Relaxed structures from a DFT study of these cases:
- a layer of atomic F on the Si-terminated IrSi(011) surface; axes b < a < c, 5.1 F atoms/nm²
- subsurface interstitial F under the Si-terminated IrSi(011) surface; axes b < a < c
- inward diffusion of F at the Si-terminated IrSi(011) surface; axes b < a < c
- outward diffusion of F at the Si-terminated IrSi(011) surface; axes b < a < c
- the transition state for diffusion of F into the Si-terminated IrSi(011) surface; axes b < a < c

They can include metastable forms, forms that only their symmetry keeps from distorting, and reference structures, such as a clean host or a free molecule. Many lattices were held, and may come from another functional. Learned potentials proposed many of the starting structures, and made any amorphous part.

A slab (4 F, 32 Ir and 32 Si atoms), relaxed in rev-vdW-DF2 with the first 20 atoms held:
68
Lattice="9.0045 0 0 -2.1388 8.7468 0 0 0 24.1" pbc="T T F"
Si 1.628 0.965 5.5
Si 7.384 2.563 5.5
Si 5.061 5.339 5.5
Si 1.812 6.936 5.5
Ir 3.87 0.513 6.288
Ir 8.356 0.492 6.288
Ir 2.784 4.865 6.288
Ir 7.303 4.887 6.288
Ir 0.675 2.987 6.55
Ir 5.194 3.008 6.55
Ir -0.377 7.381 6.55
Ir 4.108 7.36 6.55
Si 6.166 0.937 7.338
Si 2.918 2.535 7.338
Si 0.594 5.311 7.338
Si 6.351 6.908 7.338
Si 2.835 0.018 8.418
Si 8.591 1.615 8.418
Si 6.268 4.391 8.418
Si 3.02 5.989 8.418
Ir -0.47 3.935 9.251
Ir 4.001 3.895 9.251
Ir -1.57 8.269 9.251
Ir 2.963 8.308 9.25
Ir 1.878 2.017 9.471
Ir 6.422 2.071 9.471
Ir 0.85 6.444 9.47
Ir 5.31 6.39 9.471
Si 4.149 1.602 10.207
Si 1.792 4.336 10.208
Si -1.422 5.976 10.207
Si 5.225 8.709 10.208
Si 0.683 0.758 11.332
Si 7.361 3.529 11.332
Si 4.116 5.132 11.332
Si 1.789 7.902 11.331
Ir 0.598 3.085 12.099
Ir 5.08 3.059 12.1
Ir -0.491 7.433 12.099
Ir 4.031 7.457 12.1
Ir 2.954 1.189 12.227
Ir 7.482 1.221 12.229
Ir 1.91 5.594 12.229
Ir 6.387 5.562 12.228
Si 5.211 0.745 13.09
Si 2.877 3.507 13.09
Si -0.361 5.118 13.09
Si 6.31 7.88 13.09
Si -0.379 2.533 14.314
Si 5.385 4.139 14.314
Si 3.054 6.906 14.314
Si -0.187 8.513 14.314
Ir 6.331 1.985 14.855
Ir 1.938 2.125 14.855
Ir 0.76 6.359 14.855
Ir 5.371 6.498 14.856
Ir 4.204 0.189 15.114
Ir 8.75 0.244 15.114
Ir 3.178 4.617 15.115
Ir 7.637 4.563 15.115
Si 4.126 2.511 15.969
Si 0.904 4.142 15.969
Si -1.446 6.885 15.969
Si 4.337 8.515 15.969
F 4.279 2.594 17.577
F 0.86 3.972 17.577
F -1.292 6.968 17.577
F 4.294 8.344 17.577

A slab (4 F, 32 Ir and 32 Si atoms), relaxed in rev-vdW-DF2 with the first 20 atoms held:
68
Lattice="9.0045 0 0 -2.1388 8.7468 0 0 0 24.1" pbc="T T F"
Si 1.628 0.965 5.5
Si 7.384 2.563 5.5
Si 5.061 5.339 5.5
Si 1.812 6.936 5.5
Ir 3.87 0.513 6.288
Ir 8.356 0.492 6.288
Ir 2.784 4.865 6.288
Ir 7.303 4.887 6.288
Ir 0.675 2.987 6.55
Ir 5.194 3.008 6.55
Ir -0.377 7.381 6.55
Ir 4.108 7.36 6.55
Si 6.166 0.937 7.338
Si 2.918 2.535 7.338
Si 0.594 5.311 7.338
Si 6.351 6.908 7.338
Si 2.835 0.018 8.418
Si 8.591 1.615 8.418
Si 6.268 4.391 8.418
Si 3.02 5.989 8.418
Ir -0.47 3.935 9.252
Ir 4.001 3.895 9.252
Ir -1.571 8.269 9.252
Ir 2.962 8.309 9.252
Ir 1.876 2.018 9.469
Ir 6.421 2.072 9.469
Ir 0.849 6.445 9.47
Ir 5.309 6.391 9.47
Si 4.148 1.604 10.206
Si 1.791 4.336 10.206
Si -1.423 5.977 10.206
Si 5.224 8.71 10.206
Si 0.678 0.764 11.33
Si 7.354 3.533 11.33
Si 4.111 5.137 11.33
Si 1.782 7.907 11.33
Ir 0.591 3.089 12.097
Ir 5.075 3.065 12.098
Ir -0.497 7.438 12.098
Ir 4.024 7.463 12.098
Ir 2.948 1.195 12.224
Ir 7.475 1.226 12.224
Ir 1.904 5.599 12.224
Ir 6.38 5.568 12.224
Si 5.204 0.751 13.085
Si 2.87 3.513 13.085
Si -0.367 5.124 13.084
Si 6.303 7.887 13.085
Si -0.399 2.549 14.312
Si 5.365 4.156 14.312
Si 3.034 6.923 14.312
Si -0.207 8.529 14.312
Ir 6.311 2.002 14.847
Ir 1.918 2.142 14.847
Ir 0.739 6.376 14.846
Ir 5.351 6.515 14.848
Ir 4.184 0.208 15.105
Ir 8.728 0.26 15.105
Ir 3.156 4.634 15.105
Ir 7.617 4.581 15.104
Si 4.105 2.528 15.963
Si 0.883 4.16 15.963
Si -1.466 6.902 15.963
Si 4.316 8.533 15.963
F 4.261 2.612 17.571
F 0.84 3.989 17.571
F -1.31 6.984 17.571
F 4.273 8.363 17.571

A slab (4 F, 32 Ir and 32 Si atoms), relaxed in rev-vdW-DF2 with the first 20 atoms held:
68
Lattice="9.0045 0 0 -2.1388 8.7468 0 0 0 24.1" pbc="T T F"
Si 1.628 0.965 5.5
Si 7.384 2.563 5.5
Si 5.061 5.339 5.5
Si 1.812 6.936 5.5
Ir 3.87 0.513 6.288
Ir 8.356 0.492 6.288
Ir 2.784 4.865 6.288
Ir 7.303 4.887 6.288
Ir 0.675 2.987 6.55
Ir 5.194 3.008 6.55
Ir -0.377 7.381 6.55
Ir 4.108 7.36 6.55
Si 6.166 0.937 7.338
Si 2.918 2.535 7.338
Si 0.594 5.311 7.338
Si 6.351 6.908 7.338
Si 2.835 0.018 8.418
Si 8.591 1.615 8.418
Si 6.268 4.391 8.418
Si 3.02 5.989 8.418
Ir -0.489 3.931 9.221
Ir -1.583 8.277 9.194
Ir 3.998 3.918 9.263
Ir 2.932 8.292 9.292
Ir 1.884 2.032 9.38
Ir 6.379 2.059 9.466
Ir 0.826 6.44 9.462
Ir 5.32 6.385 9.464
Si 1.834 4.389 10.216
Si 5.226 8.691 10.203
Si 4.089 1.59 10.343
Si -1.424 5.98 10.281
Si 0.906 0.616 11.308
Si 7.453 3.439 11.319
Si 4.233 5.008 11.409
Si 1.923 7.79 11.414
Ir 0.795 2.933 11.793
Ir 7.634 1.104 12.181
Ir 4.166 7.317 12.214
Ir -0.342 7.359 12.241
Ir 5.23 2.98 12.258
Ir 1.972 5.431 12.39
Ir 6.626 5.434 12.383
Ir 3.162 1.059 12.53
Si 6.454 7.865 13.148
Si 5.481 0.705 13.249
Si 2.921 3.339 13.238
Si -0.305 5.088 13.477
F -0.071 3.306 13.737
Si 3.092 6.821 14.355
Si -0.108 8.524 14.407
Si 5.577 4.064 14.453
Ir 5.448 6.451 14.855
Ir 0.815 6.335 15.128
Ir 4.307 0.119 15.186
Ir 6.42 1.955 15.231
Ir 2.014 2.076 15.219
Ir 3.307 4.567 15.176
Ir 8.834 0.181 15.31
Ir 7.624 4.609 15.705
Si -0.35 2.455 15.837
Si -1.387 6.914 15.999
Si 4.228 2.472 16.132
Si 4.373 8.368 16.078
Si 1.207 4.279 16.319
F 4.326 8.04 17.667
F 4.275 2.522 17.752
F 1.293 4.267 17.939

A slab (4 F, 32 Ir and 32 Si atoms), relaxed in rev-vdW-DF2 with the first 20 atoms held:
68
Lattice="9.0045 0 0 -2.1388 8.7468 0 0 0 24.1" pbc="T T F"
Si 1.628 0.965 5.5
Si 7.384 2.563 5.5
Si 5.061 5.339 5.5
Si 1.812 6.936 5.5
Ir 3.87 0.513 6.288
Ir 8.356 0.492 6.288
Ir 2.784 4.865 6.288
Ir 7.303 4.887 6.288
Ir 0.675 2.987 6.55
Ir 5.194 3.008 6.55
Ir -0.377 7.381 6.55
Ir 4.108 7.36 6.55
Si 6.166 0.937 7.338
Si 2.918 2.535 7.338
Si 0.594 5.311 7.338
Si 6.351 6.908 7.338
Si 2.835 0.018 8.418
Si 8.591 1.615 8.418
Si 6.268 4.391 8.418
Si 3.02 5.989 8.418
Ir -0.466 3.939 9.231
Ir 4.005 3.905 9.273
Ir -1.562 8.275 9.297
Ir 2.953 8.308 9.25
Ir 0.844 6.442 9.41
Ir 1.873 2.034 9.481
Ir 6.414 2.069 9.454
Ir 5.331 6.392 9.51
Si 4.137 1.604 10.225
Si -1.402 5.967 10.209
Si 5.226 8.709 10.237
Si 1.794 4.375 10.274
Si 7.425 3.458 11.293
Si 4.174 5.153 11.35
Si 1.789 7.888 11.3
Si 0.685 0.728 11.374
Ir -0.312 7.354 12.027
Ir 5.075 3.003 12.096
Ir 3.952 7.54 12.092
Ir 7.465 1.22 12.25
Ir 0.637 3.042 12.183
Ir 6.48 5.331 12.25
Ir 2.933 1.163 12.265
Ir 2.044 5.517 12.375
Si -0.246 5.07 13.124
F 6.701 7.303 13.144
Si 5.146 0.799 13.185
Si 2.946 3.452 13.153
Si 5.496 8.252 13.869
Si -0.398 2.496 14.378
Si 5.371 4.188 14.38
Si 3.064 6.965 14.378
Si -0.188 8.625 14.406
Ir 1.919 2.203 14.949
Ir 0.712 6.44 14.878
Ir 6.337 1.985 14.974
Ir 7.598 4.592 15.1
Ir 3.174 4.684 15.148
Ir 4.189 0.24 15.228
Ir 5.17 6.618 15.545
Ir 8.811 0.343 15.62
Si -1.421 6.898 15.898
Si 0.885 4.198 15.999
Si 4.101 2.568 16.064
Si 4.202 8.665 16.37
F 0.794 4.108 17.616
F 4.287 2.713 17.666
F 6.175 0.01 17.977

A slab (4 F, 32 Ir and 32 Si atoms), relaxed in rev-vdW-DF2 with the first 20 atoms held:
68
Lattice="9.0045 0 0 -2.1388 8.7468 0 0 0 24.1" pbc="T T F"
Si 1.628 0.965 5.5
Si 7.384 2.563 5.5
Si 5.061 5.339 5.5
Si 1.812 6.936 5.5
Ir 3.87 0.513 6.288
Ir 8.356 0.492 6.288
Ir 2.784 4.865 6.288
Ir 7.303 4.887 6.288
Ir 0.675 2.987 6.55
Ir 5.194 3.008 6.55
Ir -0.377 7.381 6.55
Ir 4.108 7.36 6.55
Si 6.166 0.937 7.338
Si 2.918 2.535 7.338
Si 0.594 5.311 7.338
Si 6.351 6.908 7.338
Si 2.835 0.018 8.418
Si 8.591 1.615 8.418
Si 6.268 4.391 8.418
Si 3.02 5.989 8.418
Ir -0.406 3.904 8.976
Ir -1.593 8.373 9.158
Ir 4.005 3.95 9.261
Ir 2.965 8.284 9.286
Ir 6.403 2.095 9.43
Ir 1.958 2.009 9.525
Ir 0.794 6.447 9.455
Ir 5.414 6.395 9.501
Si 1.8 4.321 10.321
Si 4.173 1.567 10.378
Si 5.208 8.726 10.374
Si -1.45 6.428 10.532
F 7.726 4.585 10.809
Si 0.934 0.438 11.434
Si 4.391 4.869 11.44
Si 1.948 7.634 11.405
Si 7.523 2.838 11.47
Ir 4.175 7.181 12.215
Ir 0.755 2.757 12.322
Ir 5.317 2.779 12.375
Ir 3.169 0.916 12.459
Ir 2.155 5.24 12.46
Ir -0.266 7.116 12.464
Ir 7.787 0.752 12.618
Ir 6.514 5.25 12.872
Si 5.416 0.453 13.296
Si 3.079 3.225 13.347
Si -0.085 4.809 13.329
Si 6.443 7.484 13.541
Si -0.141 2.211 14.546
Si 3.353 6.623 14.485
Si 0.047 8.289 14.58
Si 5.602 3.842 14.664
Ir 6.56 1.684 15.117
Ir 1.018 6.102 15.127
Ir 2.174 1.859 15.154
Ir 7.891 4.257 15.343
Ir 2.317 8.642 15.33
Ir 3.4 4.354 15.394
Ir 5.558 6.209 15.432
Ir 6.839 8.722 15.492
Si -1.14 6.609 16.078
Si 4.357 2.201 16.226
Si 1.143 3.839 16.214
Si 4.517 8.234 16.309
F 4.528 2.3 17.833
F 1.051 3.733 17.831
F 4.398 8.229 17.927

A slab (4 F, 32 Ir and 32 Si atoms), relaxed in rev-vdW-DF2 with the first 20 atoms held:
68
Lattice="9.0045 0 0 -2.1388 8.7468 0 0 0 24.1" pbc="T T F"
Si 1.628 0.965 5.5
Si 7.384 2.563 5.5
Si 5.061 5.339 5.5
Si 1.812 6.936 5.5
Ir 3.87 0.513 6.288
Ir 8.356 0.492 6.288
Ir 2.784 4.865 6.288
Ir 7.303 4.887 6.288
Ir 0.675 2.987 6.55
Ir 5.194 3.008 6.55
Ir -0.377 7.381 6.55
Ir 4.108 7.36 6.55
Si 6.166 0.937 7.338
Si 2.918 2.535 7.338
Si 0.594 5.311 7.338
Si 6.351 6.908 7.338
Si 2.835 0.018 8.418
Si 8.591 1.615 8.418
Si 6.268 4.391 8.418
Si 3.02 5.989 8.418
Ir -0.468 3.932 9.245
Ir -1.573 8.274 9.241
Ir 4.002 3.897 9.254
Ir 2.959 8.303 9.25
Ir 1.876 2.023 9.46
Ir 6.421 2.067 9.468
Ir 0.848 6.442 9.481
Ir 5.31 6.394 9.474
Si 4.144 1.594 10.204
Si 1.793 4.342 10.224
Si -1.421 5.978 10.21
Si 5.222 8.708 10.212
Si 0.697 0.753 11.323
Si 7.37 3.543 11.324
Si 4.122 5.131 11.332
Si 1.806 7.888 11.337
Ir 0.6 3.078 12.108
Ir 5.096 3.051 12.086
Ir -0.483 7.441 12.137
Ir 4.043 7.446 12.145
Ir 2.978 1.173 12.24
Ir 7.484 1.224 12.227
Ir 6.405 5.568 12.232
Ir 1.914 5.589 12.268
Si 5.215 0.74 13.107
Si 2.889 3.478 13.06
Si -0.365 5.113 13.132
Si 6.33 7.917 13.082
Si -0.383 2.539 14.316
Si 5.41 4.162 14.275
Si 3.017 6.963 14.324
Si -0.163 8.572 14.311
Ir 5.338 6.479 14.746
Ir 6.32 2.04 14.815
Ir 1.931 2.143 14.855
Ir 0.733 6.409 14.911
Ir 3.167 4.649 15.031
Ir 4.256 0.235 15.182
Ir 8.671 0.246 15.163
Ir 7.663 4.563 15.194
Si -1.462 6.925 15.796
Si 4.107 2.583 15.961
Si 0.941 4.145 15.979
Si 6.445 0.043 16.357
F 4.334 7.255 17.03
F 4.258 2.733 17.563
F 0.925 4.011 17.592
F 6.569 0.831 17.774

A slab (4 F, 32 Ir and 32 Si atoms), relaxed in rev-vdW-DF2 with the first 20 atoms held:
68
Lattice="9.0045 0 0 -2.1388 8.7468 0 0 0 24.1" pbc="T T F"
Si 1.628 0.965 5.5
Si 7.384 2.563 5.5
Si 5.061 5.339 5.5
Si 1.812 6.936 5.5
Ir 3.87 0.513 6.288
Ir 8.356 0.492 6.288
Ir 2.784 4.865 6.288
Ir 7.303 4.887 6.288
Ir 0.675 2.987 6.55
Ir 5.194 3.008 6.55
Ir -0.377 7.381 6.55
Ir 4.108 7.36 6.55
Si 6.166 0.937 7.338
Si 2.918 2.535 7.338
Si 0.594 5.311 7.338
Si 6.351 6.908 7.338
Si 2.835 0.018 8.418
Si 8.591 1.615 8.418
Si 6.268 4.391 8.418
Si 3.02 5.989 8.418
Ir -0.459 3.931 9.234
Ir 3.999 3.893 9.25
Ir -1.574 8.289 9.238
Ir 2.95 8.308 9.255
Ir 6.41 2.067 9.441
Ir 5.293 6.419 9.448
Ir 1.88 2.01 9.471
Ir 0.863 6.443 9.49
Si -1.397 6.007 10.138
Si 4.134 1.572 10.215
Si 1.799 4.325 10.231
Si 5.238 8.743 10.244
Si 7.433 3.468 11.333
Si 4.16 5.138 11.33
Si 0.743 0.647 11.389
Si 1.814 7.871 11.375
Ir 5.106 3.037 11.999
Ir 0.656 2.998 12.131
Ir 6.487 5.56 12.058
Ir 4.09 7.438 12.105
Ir 3.035 1.147 12.309
Ir 7.527 1.18 12.338
Ir 1.958 5.553 12.27
Ir -0.438 7.396 12.31
Si 5.298 0.726 13.207
Si 2.895 3.492 13.15
Si -0.297 5.018 13.185
Si 6.276 7.831 13.332
F 6.114 5.005 14.208
Si -0.195 2.297 14.312
Si 5.232 3.551 14.305
Si 3.256 6.835 14.325
Si -0.001 8.472 14.393
Ir 0.933 6.265 14.942
Ir 2.134 2.053 14.994
Ir 6.578 1.869 15.148
Ir 4.382 0.097 15.264
Ir 3.331 4.57 15.254
Ir 8.97 0.135 15.386
Ir -0.988 4.285 15.385
Ir 5.306 6.606 15.555
Si -1.23 6.739 15.926
Si 4.199 2.355 16.227
Si 1.145 3.96 16.16
Si 4.394 8.508 16.388
F 4.384 2.549 17.816
F 1.215 3.949 17.782
F 4.302 8.703 17.996

A slab (4 F, 32 Ir and 32 Si atoms), relaxed in rev-vdW-DF2 with the first 20 atoms held:
68
Lattice="9.0045 0 0 -2.1388 8.7468 0 0 0 24.1" pbc="T T F"
Si 1.628 0.965 5.5
Si 7.384 2.563 5.5
Si 5.061 5.339 5.5
Si 1.812 6.936 5.5
Ir 3.87 0.513 6.288
Ir 8.356 0.492 6.288
Ir 2.784 4.865 6.288
Ir 7.303 4.887 6.288
Ir 0.675 2.987 6.55
Ir 5.194 3.008 6.55
Ir -0.377 7.381 6.55
Ir 4.108 7.36 6.55
Si 6.166 0.937 7.338
Si 2.918 2.535 7.338
Si 0.594 5.311 7.338
Si 6.351 6.908 7.338
Si 2.835 0.018 8.418
Si 8.591 1.615 8.418
Si 6.268 4.391 8.418
Si 3.02 5.989 8.418
Ir -0.467 3.931 9.246
Ir 3.999 3.903 9.242
Ir -1.573 8.278 9.24
Ir 2.964 8.305 9.253
Ir 1.881 2.021 9.475
Ir 6.419 2.071 9.46
Ir 0.85 6.44 9.472
Ir 5.313 6.398 9.47
Si 4.153 1.596 10.205
Si 1.794 4.341 10.231
Si -1.42 5.972 10.203
Si 5.228 8.724 10.239
Si 0.703 0.735 11.333
Si 7.393 3.5 11.325
Si 4.128 5.113 11.328
Si 1.816 7.87 11.339
Ir 5.115 3.035 12.099
Ir 0.614 3.06 12.126
Ir -0.469 7.403 12.112
Ir 4.048 7.435 12.134
Ir 2.986 1.165 12.237
Ir 6.406 5.536 12.231
Ir 7.525 1.176 12.314
Ir 1.932 5.555 12.286
Si 5.233 0.719 13.14
Si 2.907 3.469 13.099
Si 6.346 7.836 13.102
Si -0.389 5.062 13.168
Si 5.447 4.139 14.245
Si -0.336 2.509 14.304
Si 3.052 6.88 14.329
Si -0.133 8.514 14.276
Ir 6.355 1.982 14.891
Ir 1.968 2.098 14.87
Ir 0.753 6.331 14.898
Ir 5.387 6.46 14.859
Ir 8.765 0.225 15.138
Ir 3.231 4.593 15.11
Ir 4.231 0.164 15.165
Ir 7.735 4.492 15.355
Si -1.422 6.873 15.791
Si 4.104 2.491 16
Si 1.023 4.083 16.039
Si 4.352 8.464 15.993
F 6.731 3.395 16.848
F 4.201 2.511 17.609
F 4.348 8.306 17.603
F 1.07 3.983 17.652

A slab (4 F, 32 Ir and 32 Si atoms), relaxed in rev-vdW-DF2 with the first 20 atoms held:
68
Lattice="9.0045 0 0 -2.1388 8.7468 0 0 0 24.1" pbc="T T F"
Si 1.628 0.965 5.5
Si 7.384 2.563 5.5
Si 5.061 5.339 5.5
Si 1.812 6.936 5.5
Ir 3.87 0.513 6.288
Ir 8.356 0.492 6.288
Ir 2.784 4.865 6.288
Ir 7.303 4.887 6.288
Ir 0.675 2.987 6.55
Ir 5.194 3.008 6.55
Ir -0.377 7.381 6.55
Ir 4.108 7.36 6.55
Si 6.166 0.937 7.338
Si 2.918 2.535 7.338
Si 0.594 5.311 7.338
Si 6.351 6.908 7.338
Si 2.835 0.018 8.418
Si 8.591 1.615 8.418
Si 6.268 4.391 8.418
Si 3.02 5.989 8.418
Ir -0.468 3.938 9.234
Ir -1.575 8.282 9.244
Ir 3.999 3.904 9.251
Ir 2.964 8.303 9.258
Ir 1.882 2.024 9.474
Ir 6.42 2.069 9.457
Ir 0.85 6.443 9.462
Ir 5.317 6.395 9.471
Si 4.149 1.593 10.2
Si 1.789 4.349 10.238
Si -1.41 5.977 10.197
Si 5.224 8.722 10.228
Si 0.703 0.743 11.335
Si 7.402 3.514 11.327
Si 4.124 5.129 11.331
Si 1.821 7.879 11.35
Ir 5.103 3.045 12.058
Ir 0.622 3.071 12.121
Ir -0.461 7.416 12.114
Ir 4.062 7.441 12.125
Ir 2.972 1.174 12.243
Ir 6.412 5.552 12.214
Ir 7.503 1.214 12.285
Ir 1.941 5.568 12.311
Si 5.23 0.753 13.135
Si 2.925 3.475 13.11
Si -0.356 5.094 13.136
Si 6.348 7.873 13.074
Si 5.422 4.13 14.21
Si -0.414 2.517 14.309
Si 3.013 6.884 14.316
Si -0.106 8.554 14.294
Ir 1.844 2.156 14.818
Ir 5.348 6.479 14.801
Ir 0.73 6.334 14.943
Ir 6.303 1.985 14.992
Ir 4.299 0.133 15.149
Ir 8.744 0.221 15.13
Ir 7.635 4.522 15.18
Ir 3.224 4.557 15.153
Si -1.45 6.893 15.783
Si 0.935 4.106 16.012
Si 4.377 8.498 16.037
Si 4.567 2.95 16.404
F 3.695 1.863 17.28
F 5.277 3.789 17.604
F 0.861 3.949 17.623
F 4.366 8.24 17.635

A slab (4 F, 32 Ir and 32 Si atoms), relaxed in rev-vdW-DF2 with the first 20 atoms held:
68
Lattice="9.0045 0 0 -2.1388 8.7468 0 0 0 24.1" pbc="T T F"
Si 1.628 0.965 5.5
Si 7.384 2.563 5.5
Si 5.061 5.339 5.5
Si 1.812 6.936 5.5
Ir 3.87 0.513 6.288
Ir 8.356 0.492 6.288
Ir 2.784 4.865 6.288
Ir 7.303 4.887 6.288
Ir 0.675 2.987 6.55
Ir 5.194 3.008 6.55
Ir -0.377 7.381 6.55
Ir 4.108 7.36 6.55
Si 6.166 0.937 7.338
Si 2.918 2.535 7.338
Si 0.594 5.311 7.338
Si 6.351 6.908 7.338
Si 2.835 0.018 8.418
Si 8.591 1.615 8.418
Si 6.268 4.391 8.418
Si 3.02 5.989 8.418
Ir -0.484 3.935 9.244
Ir -1.576 8.28 9.216
Ir 4.001 3.904 9.255
Ir 2.93 8.297 9.268
Ir 1.877 2.026 9.384
Ir 6.385 2.061 9.448
Ir 0.833 6.44 9.478
Ir 5.319 6.391 9.461
Si 1.835 4.373 10.209
Si 5.22 8.699 10.192
Si 4.088 1.571 10.314
Si -1.426 5.992 10.289
Si 0.889 0.613 11.342
Si 7.446 3.45 11.335
Si 4.247 5.044 11.376
Si 1.919 7.802 11.408
Ir 0.772 3.011 11.853
Ir 5.201 2.966 12.135
Ir 7.619 1.099 12.166
Ir 4.173 7.35 12.183
Ir -0.342 7.352 12.302
Ir 2.052 5.452 12.351
Ir 6.567 5.452 12.374
Ir 3.145 1.064 12.503
Si 2.988 3.356 13.225
Si -0.218 5.002 13.182
Si 5.477 0.718 13.27
Si 6.437 7.869 13.268
F 0.183 2.307 13.887
Si 3.214 6.758 14.337
Si 5.601 3.881 14.381
Si -0.03 8.442 14.459
Ir 5.522 6.295 14.948
Ir 0.908 6.229 14.956
Ir 4.395 0.009 15.209
Ir 3.4 4.488 15.21
Ir 6.475 1.829 15.309
Ir 2.186 1.974 15.254
Ir 7.807 4.394 15.288
Ir 6.793 8.702 15.524
Si -0.224 2.29 15.666
Si -1.246 6.645 15.936
Si 4.428 8.216 16.139
Si 4.313 2.372 16.193
Si 1.237 4.196 16.214
F 4.3 7.867 17.72
F 4.403 2.491 17.806
F 1.172 4.239 17.834

A slab (4 F, 32 Ir and 32 Si atoms), relaxed in rev-vdW-DF2 with the first 20 atoms held:
68
Lattice="9.0045 0 0 -2.1388 8.7468 0 0 0 24.1" pbc="T T F"
Si 1.628 0.965 5.5
Si 7.384 2.563 5.5
Si 5.061 5.339 5.5
Si 1.812 6.936 5.5
Ir 3.87 0.513 6.288
Ir 8.356 0.492 6.288
Ir 2.784 4.865 6.288
Ir 7.303 4.887 6.288
Ir 0.675 2.987 6.55
Ir 5.194 3.008 6.55
Ir -0.377 7.381 6.55
Ir 4.108 7.36 6.55
Si 6.166 0.937 7.338
Si 2.918 2.535 7.338
Si 0.594 5.311 7.338
Si 6.351 6.908 7.338
Si 2.835 0.018 8.418
Si 8.591 1.615 8.418
Si 6.268 4.391 8.418
Si 3.02 5.989 8.418
Ir -0.474 3.933 9.244
Ir 3.996 3.915 9.248
Ir 2.96 8.306 9.245
Ir -1.574 8.303 9.262
Ir 6.415 2.074 9.376
Ir 5.31 6.432 9.446
Ir 1.887 2.027 9.495
Ir 0.85 6.434 9.461
Si 4.143 1.559 10.177
Si -1.421 5.983 10.193
Si 7.378 0.04 10.318
Si 1.783 4.346 10.301
Si 4.213 5.093 11.335
Si 0.775 0.668 11.4
Si 7.53 3.382 11.359
Si 1.892 7.805 11.362
Ir 5.182 2.912 11.841
Ir 4.14 7.393 12.122
Ir 6.526 5.473 12.174
Ir -0.378 7.341 12.155
Ir 3.095 1.095 12.289
Ir 0.707 2.982 12.281
Ir 2.056 5.479 12.401
Ir 7.634 1.096 12.516
Si 3.014 3.391 13.126
Si 5.359 0.708 13.205
Si -0.312 5.02 13.28
Si 6.379 7.657 13.263
F 5.7 3.731 13.901
Si 0.007 8.436 14.279
Si 3.325 6.808 14.363
Si -0.26 2.439 14.469
Ir 2.095 2.043 14.9
Ir 0.974 6.298 14.994
Ir 4.374 0.061 15.207
Ir 8.955 0.131 15.223
Ir 6.525 1.837 15.235
Ir 3.352 4.516 15.195
Ir 5.502 6.432 15.326
Ir -1.024 4.445 15.524
Si 5.639 4.081 15.689
Si -1.164 6.859 15.914
Si 1.23 4.019 16.144
Si 4.091 2.234 16.211
Si 4.487 8.429 16.195
F 4.065 2.279 17.831
F 1.292 3.942 17.762
F 4.406 8.321 17.809

A slab (4 F, 32 Ir and 32 Si atoms), relaxed in rev-vdW-DF2 with the first 20 atoms held:
68
Lattice="9.0045 0 0 -2.1388 8.7468 0 0 0 24.1" pbc="T T F"
Si 1.628 0.965 5.5
Si 7.384 2.563 5.5
Si 5.061 5.339 5.5
Si 1.812 6.936 5.5
Ir 3.87 0.513 6.288
Ir 8.356 0.492 6.288
Ir 2.784 4.865 6.288
Ir 7.303 4.887 6.288
Ir 0.675 2.987 6.55
Ir 5.194 3.008 6.55
Ir -0.377 7.381 6.55
Ir 4.108 7.36 6.55
Si 6.166 0.937 7.338
Si 2.918 2.535 7.338
Si 0.594 5.311 7.338
Si 6.351 6.908 7.338
Si 2.835 0.018 8.418
Si 8.591 1.615 8.418
Si 6.268 4.391 8.418
Si 3.02 5.989 8.418
Ir 4.004 3.899 9.233
Ir -1.572 8.275 9.245
Ir 2.945 8.308 9.243
Ir -0.504 3.927 9.272
Ir 5.308 6.4 9.377
Ir 1.889 2.014 9.462
Ir 6.415 2.059 9.492
Ir 0.81 6.433 9.452
Si 1.788 4.325 10.187
Si 5.27 8.734 10.195
Si 4.145 1.614 10.294
Si 7.508 5.946 10.327
Si 4.317 5.002 11.348
Si 1.857 7.819 11.327
Si 0.808 0.664 11.368
Si 7.476 3.455 11.408
Ir 4.212 7.391 11.847
Ir -0.385 7.336 12.15
Ir 0.725 2.987 12.154
Ir 2.04 5.473 12.161
Ir 7.624 1.098 12.319
Ir 5.214 2.978 12.284
Ir 3.112 1.073 12.387
Ir 6.546 5.442 12.522
Si 5.36 0.653 13.147
Si 6.374 7.737 13.228
Si 2.983 3.48 13.27
Si -0.104 5.093 13.266
F 3.341 6.733 13.846
Si -0.221 2.393 14.312
Si 0.017 8.3 14.356
Si 5.497 4.057 14.482
Ir 6.466 1.877 14.905
Ir 2.069 1.942 14.976
Ir 4.354 0.083 15.236
Ir 8.923 0.129 15.232
Ir 7.804 4.388 15.197
Ir 5.532 6.352 15.262
Ir 0.86 6.234 15.396
Ir 3.347 4.336 15.482
Si 3.17 6.691 15.655
Si -1.309 6.774 15.97
Si 4.315 2.274 16.144
Si 0.982 3.849 16.141
Si 4.591 8.624 16.201
F 0.828 3.516 17.724
F 4.444 2.271 17.759
F 4.549 8.61 17.822
